## Si(111) surface with each outermost Si atom capped by one H atom, surface Si atom (bonded to 3 Si, and to F of the adsorbate; level with the adsorbate-free surface's top heavy atom; one of 2 alike) beside reacted ClF3 (split into ClF (with no bond to the surface) and 2 × F (on Si)), coverage 0.87 per nm²
r2SCAN on r2SCAN+rVV10 geometries results
remark: other products may be lower
Q_Bader of Si (ground state): 0.75 e
net Bader charge of the core-ionized silicon atom, core-hole charge included: -0.33 e

## a-SiO2 with OH coverage of 4.1 nm⁻², Si atom (in a molecule with no bond to the surface; bonded to 3 O and C) of intact adsorbed SiPh(OMe)3, coverage 0.69 per nm²
r2SCAN on r2SCAN+rVV10 geometries results
remark: one small patch, and a learned potential made the glass; the surface is metastable, as it has a lower form
Q_Bader of Si (ground state): 3.09 e
net Bader charge of the core-ionized silicon atom, core-hole charge included: 2.97 e
screening electrons gained by the adsorbate with the core hole (Bader count, which overstates charge transfer): 0.07